{"compound": "samarium-doped tetragonal HfO2 (space group P42/nmc) with Sm on 12.5% of its cation sites and compensating vacancies on 3.12% of its O sites", "system": "σ = 0, single SQS configuration, Hf28Sm4O62", "method": "r2SCAN+rVV10", "remark": "this method missed its lab check; the tetragonal cell is distorted, and is tetragonal only on average; nearer to cubic than to tetragonal", "energy referenced to the polar Pca21 structure [meV per formula unit]": -16.5}
{"compound": "antipolar orthorhombic Hf0.5Zr0.5O2 (Pbca) with 6.25 cat.% Y, 3.12 cat.% Ti and charge-compensating oxygen vacancies (1.56% of O sites)", "system": "σ = 0, single SQS configuration, Zr15Hf14Y2TiO63", "method": "HSE06 on r2SCAN+rVV10 geometries", "remark": "not checked against measurements", "energy referenced to the polar Pca21 structure [meV per formula unit]": -5.2}
{"compound": "tetragonal (P42/nmc) Hf0.5Zr0.5O2 with Ga on 18.8% of the cation sites and compensating vacancies on 4.69% of the O sites", "system": "stress-free, one quasi-random Hf13Zr13Ga6O61 cell", "method": "r2SCAN+rVV10", "remark": "this method missed its lab check; the tetragonal cell is distorted, and is tetragonal only on average", "energy referenced to the polar Pca21 structure [meV per formula unit]": -57.2}
{"compound": "indium and tantalum co-doped tetragonal-phase HfO2 (P42/nmc), at 3.12% and 3.12% of cation sites, respectively", "system": "σ = 0, single SQS configuration, Hf30InTaO64", "method": "DFT-PBEsol", "remark": "the same calculation in r2SCAN+rVV10 missed its lab check; the tetragonal cell has distorted in this method", "energy referenced to the polar Pca21 structure [meV per formula unit]": 69.2}
{"compound": "orthorhombic antipolar ZrO2 (space group No. 61, Pbca) containing ytterbium on 12.5% of its cation sites and charge-balancing oxygen vacancies on 3.12% of its O sites", "system": "σ = 0, single SQS configuration, Zr28Yb4O62", "method": "DFT-r2SCAN", "remark": "not checked against measurements", "energy referenced to the polar Pca21 structure [meV per formula unit]": -8.8}
{"compound": "P42/nmc tetragonal Hf0.5Zr0.5O2 containing 12.5% tellurium on the metal sites", "system": "σ = 0, single SQS configuration, Hf14Zr14Te4O64", "method": "HSE06 on r2SCAN+rVV10 geometries", "remark": "the same calculation in r2SCAN+rVV10 missed its lab check; the tetragonal cell is distorted, and is tetragonal only on average", "energy referenced to the polar Pca21 structure [meV per formula unit]": 56.5}
{"compound": "antipolar orthorhombic HfO2 (space group Pbca) in which tantalum substitutes for 3.12% of the cations and nitrogen for 1.56% of the anions", "system": "σ = 0, single SQS configuration, Hf31TaO63N", "method": "r2SCAN+rVV10", "remark": "not checked against measurements", "energy referenced to the polar Pca21 structure [meV per formula unit]": -18.5}
{"compound": "tetragonal (P42/nmc) Hf0.5Zr0.5O2 doped with Sc on 6.25% of the cation sites, with compensating vacancies on 1.56% and uncompensated vacancies on 3.12% of the O sites", "system": "σ = 0, single SQS configuration, Hf15Zr15Sc2O61", "method": "r2SCAN+rVV10", "remark": "this method missed its lab check", "energy referenced to the polar Pca21 structure [meV per formula unit]": 17.9}
{"compound": "nonpolar orthorhombic Pbcn HfO2 co-doped with 6.25 cat.% La and 6.25 cat.% Sc and charge-compensated by vacancies on 3.12% of the oxygen sites", "system": "σ = 0, single SQS configuration, Hf28La2Sc2O62", "method": "DFT-PBEsol", "remark": "not checked against measurements", "energy referenced to the polar Pca21 structure [meV per formula unit]": 68.7}
{"compound": "yttrium and scandium co-doped monoclinic HfO2 (P21/c) on 6.25% and 6.25% of cation sites respectively, with 3.12% of O sites vacant for charge compensation", "system": "σ = 0, single SQS configuration, Hf28Y2Sc2O62", "method": "DFT (LDA)", "remark": "not checked against measurements", "energy referenced to the polar Pca21 structure [meV per formula unit]": -37.5}
{"compound": "non-polar orthorhombic HfO2 (space group Pbcn) co-doped with 6.25 cat.% Gd and 6.25 cat.% Ta", "system": "σ = 0, single SQS configuration, Hf28Gd2Ta2O64", "method": "DFT-PBEsol", "remark": "not checked against measurements", "energy referenced to the polar Pca21 structure [meV per formula unit]": 58.3}
{"compound": "antipolar orthorhombic ZrO2 (Pbca) with 3.12 cat.% La, 3.12 cat.% Gd and charge-compensating oxygen vacancies (1.56% of O sites)", "system": "σ = 0, single SQS configuration, Zr30LaGdO63", "method": "DFT-r2SCAN", "remark": "not checked against measurements", "energy referenced to the polar Pca21 structure [meV per formula unit]": -8.6}
{"compound": "monoclinic HfO2 (P21/c) alloyed with Sc and Nb at 6.25% and 6.25% of the metal sites, respectively", "system": "σ = 0, single SQS configuration, Hf28Sc2Nb2O64", "method": "HSE06 on r2SCAN+rVV10 geometries", "remark": "not checked against measurements", "energy referenced to the polar Pca21 structure [meV per formula unit]": -68.5}
{"compound": "orthorhombic antipolar Hf0.5Zr0.5O2 (space group No. 61, Pbca) containing manganese on 6.25% of its cation sites and charge-balancing oxygen vacancies on 3.12% of its O sites", "system": "σ = 0, single SQS configuration, Hf15Zr15Mn2O62", "method": "DFT-r2SCAN", "remark": "not checked against measurements", "energy referenced to the polar Pca21 structure [meV per formula unit]": -11.8}
{"compound": "non-polar orthorhombic (Pbcn) HfO2 with La on 12.5% of the cation sites and compensating vacancies on 3.12% of the O sites", "system": "stress-free, one quasi-random Hf28La4O62 cell", "method": "r2SCAN+rVV10", "remark": "not checked against measurements", "energy referenced to the polar Pca21 structure [meV per formula unit]": 50.7}
{"compound": "monoclinic (P21/c) ZrO2 with Si on 3.12% of the cation sites and uncompensated vacancies on 3.12% of the O sites", "system": "stress-free, one quasi-random Zr31SiO62 cell", "method": "DFT-PBEsol", "remark": "not checked against measurements", "energy referenced to the polar Pca21 structure [meV per formula unit]": -46.3}
{"compound": "orthorhombic antipolar ZrO2 (space group No. 61, Pbca) containing chromium on 12.5% of its cation sites and charge-balancing oxygen vacancies on 3.12% of its O sites", "system": "σ = 0, single SQS configuration, Zr28Cr4O62", "method": "r2SCAN+rVV10", "remark": "not checked against measurements", "energy referenced to the polar Pca21 structure [meV per formula unit]": -5.3}
{"compound": "aluminum and germanium co-doped monoclinic ZrO2 (P21/c) on 6.25% and 3.12% of cation sites respectively, with 1.56% of O sites vacant for charge compensation", "system": "σ = 0, single SQS configuration, Zr29Al2GeO63", "method": "r2SCAN+rVV10", "remark": "not checked against measurements; the polar phase is strongly distorted", "energy referenced to the polar Pca21 structure [meV per formula unit]": -18.4}
{"compound": "scandium and tantalum co-doped tetragonal-phase HfO2 (P42/nmc), at 12.5% and 12.5% of cation sites, respectively", "system": "σ = 0, single SQS configuration, Hf24Sc4Ta4O64", "method": "DFT (LDA)", "remark": "the same calculation in r2SCAN+rVV10 missed its lab check; the tetragonal cell is distorted, and is tetragonal only on average", "energy referenced to the polar Pca21 structure [meV per formula unit]": 62.6}
{"compound": "tetragonal P42/nmc phase of Hf0.5Zr0.5O2 with Y (3.12% of cation sites) and Ga (3.12% of cation sites), charge-balanced by vacancies on 1.56% of the O sublattice", "system": "σ = 0, single SQS configuration, Hf15Zr15YGaO63", "method": "DFT-r2SCAN", "remark": "the same calculation in r2SCAN+rVV10 missed its lab check", "energy referenced to the polar Pca21 structure [meV per formula unit]": 15.1}
{"compound": "P21/c-phase Hf0.25Zr0.75O2 with an uncompensated oxygen-vacancy concentration of 4.69% of oxygen sites", "system": "σ = 0, single SQS configuration, Zr24Hf8O61", "method": "DFT (LDA)", "remark": "not checked against measurements", "energy referenced to the polar Pca21 structure [meV per formula unit]": -31.2}
{"compound": "antipolar orthorhombic ZrO2 (Pbca) with 6.25 cat.% Gd, 3.12 cat.% Ce and charge-compensating oxygen vacancies (1.56% of O sites)", "system": "σ = 0, single SQS configuration, Zr29Gd2CeO63", "method": "HSE06 on r2SCAN+rVV10 geometries", "remark": "not checked against measurements", "energy referenced to the polar Pca21 structure [meV per formula unit]": -2.4}
{"compound": "orthorhombic antipolar Hf0.5Zr0.5O2 (space group No. 61, Pbca) containing strontium on 3.12% of its cation sites and charge-balancing oxygen vacancies on 1.56% of its O sites", "system": "σ = 0, single SQS configuration, Zr16Hf15SrO63", "method": "r2SCAN+rVV10", "remark": "not checked against measurements", "energy referenced to the polar Pca21 structure [meV per formula unit]": -16.1}
{"compound": "tetragonal Hf0.5Zr0.5O2 (P42/nmc) doped with nitrogen on 6.25% of the anion sites, charge-balanced by oxygen vacancies on 3.12% of the O sites", "system": "σ = 0, single SQS configuration, Hf16Zr16O58N4", "method": "DFT-r2SCAN", "remark": "the same calculation in r2SCAN+rVV10 missed its lab check", "energy referenced to the polar Pca21 structure [meV per formula unit]": 14.0}
{"compound": "nonpolar orthorhombic Pbcn HfO2 co-doped with 6.25 cat.% Gd and 3.12 cat.% Ti and charge-compensated by vacancies on 1.56% of the oxygen sites", "system": "σ = 0, single SQS configuration, Hf29Gd2TiO63", "method": "r2SCAN+rVV10", "remark": "not checked against measurements", "energy referenced to the polar Pca21 structure [meV per formula unit]": 81.4}
{"compound": "orthorhombic antipolar Hf0.5Zr0.5O2 (space group No. 61, Pbca) containing cobalt on 9.38% of its cation sites and charge-balancing oxygen vacancies on 4.69% of its O sites", "system": "σ = 0, single SQS configuration, Zr15Hf14Co3O61", "method": "HSE06 on r2SCAN+rVV10 geometries", "remark": "not checked against measurements", "energy referenced to the polar Pca21 structure [meV per formula unit]": -10.8}
{"compound": "lanthanum and gallium co-doped monoclinic ZrO2 (P21/c) on 3.12% and 3.12% of cation sites respectively, with 1.56% of O sites vacant for charge compensation", "system": "σ = 0, single SQS configuration, Zr30LaGaO63", "method": "DFT-r2SCAN", "remark": "not checked against measurements", "energy referenced to the polar Pca21 structure [meV per formula unit]": -33.3}
{"compound": "antipolar orthorhombic ZrO2 (Pbca) with 6.25 cat.% Ga, 6.25 cat.% Sc and charge-compensating oxygen vacancies (3.12% of O sites)", "system": "σ = 0, single SQS configuration, Zr28Ga2Sc2O62", "method": "r2SCAN+rVV10", "remark": "not checked against measurements; the polar phase is strongly distorted", "energy referenced to the polar Pca21 structure [meV per formula unit]": -2.0}
{"compound": "yttrium and scandium co-doped monoclinic Hf0.5Zr0.5O2 (P21/c) on 6.25% and 6.25% of cation sites respectively, with 3.12% of O sites vacant for charge compensation", "system": "σ = 0, single SQS configuration, Hf14Zr14Y2Sc2O62", "method": "HSE06 on r2SCAN+rVV10 geometries", "remark": "not checked against measurements; the polar phase is strongly distorted", "energy referenced to the polar Pca21 structure [meV per formula unit]": -49.8}
{"compound": "antipolar orthorhombic (Pbca) Hf0.5Zr0.5O2 with Cd on 9.38% of the cation sites and compensating vacancies on 4.69% of the O sites", "system": "stress-free, one quasi-random Zr15Hf14Cd3O61 cell", "method": "HSE06 on r2SCAN+rVV10 geometries", "remark": "not checked against measurements; the polar phase is strongly distorted; a more distorted form of the stress-free polar phase is lower", "energy referenced to the polar Pca21 structure [meV per formula unit]": -18.0}
{"compound": "non-polar orthorhombic (Pbcn) HfO2 with Gd on 3.12% of the cation sites and F on 1.56% of the anion sites", "system": "stress-free, one quasi-random Hf31GdO63F cell", "method": "r2SCAN+rVV10", "remark": "not checked against measurements", "energy referenced to the polar Pca21 structure [meV per formula unit]": 71.5}
{"compound": "monoclinic Hf0.5Zr0.5O2 (P21/c) alloyed with La and Nb at 12.5% and 12.5% of the metal sites, respectively", "system": "σ = 0, single SQS configuration, Hf12Zr12La4Nb4O64", "method": "DFT-PBEsol", "remark": "not checked against measurements", "energy referenced to the polar Pca21 structure [meV per formula unit]": -10.8}